Simulation summary

KAgH₃ [I4/mmm, tetragonal] was studied in MS1, where its enthalpy of formation equals 0.0 eV per atom.